DFT results

## clean (0001) facet of Ru, reaction Ru(dmpd)2 → C14H21Ru* + H* (by C-H scission; Ru(dmpd)2 = bis(2,4-dimethylpentadienyl)ruthenium), 1.01 nm² surface unit cell
r2SCAN+rVV10 results
remark: crowded by its periodic images
C-H distance at the transition state (a bond that the reaction breaks): 1.42 Å
lower bound on the transition state's imaginary frequency: 686 cm-1
zero-point correction to the transition-state energy (relative to the separated reactants): -0.39 eV

## clean (110) facet of W, reaction FC6H4NH2 → C6H5FN* + H* (by C-H scission), 1.13 nm² surface unit cell
r2SCAN+rVV10 results
C-H distance at the transition state (a bond that the reaction breaks): 1.64 Å
lower bound on the transition state's imaginary frequency: 1176 cm-1

## clean (110) facet of Mo, reaction Mo(NMe2)4 → C8H23MoN4* + H* (by C-H scission; Mo(NMe2)4 = tetrakis(dimethylamido)molybdenum), 1.12 nm² surface unit cell
r2SCAN+rVV10 results
remark: other bonds change too
C-H distance at the transition state (a bond that the reaction breaks): 1.52 Å
lower bound on the transition state's imaginary frequency: 979 cm-1